DFT results

ZrTiSi₂O₈ (space group Immm, No. 71), using the ZrTiGe₂O₈ cell parameters / DFT (PBEsol) / computed direct gap Eg,dir: 1.234 eV
Sc4Se5S (space group Pm) / r2SCAN meta-GGA / harmonic mean of the directional hole effective masses: 0.597 m0 / frequency of the highest optical mode at Γ in the computed cell: 335.6 1/cm / ΔH_mix relative to Sc₂Se₃ (P21/m) and Sc₂S₃ (P21/m): -0.556 meV/atom
CaZnGe (space group F-43m, No. 216), using the CaZnSn cell parameters / WC / DOS within ~0.2 eV of EF: 0.114 states/eV per atom
Mn2FeGa (space group F-43m) / DFT-LDA (remark: doubtful) / volume per atom: 11 Å^3/atom
Cd₄SSe₂Te (space group C2/m, No. 12) / PET-OMAD-S (machine-learned potential) / bulk modulus B0: 60 GPa
CaAg₂SiS₄ (space group I222, No. 23) / r2SCAN meta-GGA / harmonic mean of the directional hole effective masses: 0.400 m0
Cd2Zn2STe2Se (space group Pm) / AK13 / me*: 0.22 m0
W₂GaC (space group P6₃/mmc, No. 194), pressure: 1.5 GPa / r2SCAN meta-GGA / relative volume variation: -0.654 %
InFeF₆ (space group P-1, No. 2), -1% [11-20] uniaxial strain / SevenNet-l3i5 (machine-learned potential) / volume per atom: 15 Å^3/atom
Zn₂SnSiAs₄ (space group I-42m, No. 121), pressure: 1 GPa / HISS / computed E_gap: 1.1 eV
Au₂HgSiS₃Te (space group Cm, No. 8), +0.75% (001) biaxial strain / DFT (PBEsol) (remark: without LO-TO splitting) / maximum zone-center phonon frequency (no LO-TO splitting): 494 1/cm
Ti3S (space group R-3c) / MACE-MPA-0 (machine-learned potential) / elastic constant C44: 23.36 GPa / Poisson's ratio νH in the Hill approximation: 0.377 / speed of sound (longitudinal, polycrystalline): 6.058 km/s / shear sound speed (polycrystalline): 2.693 km/s / Debye temperature from elastic constants: 353.4 K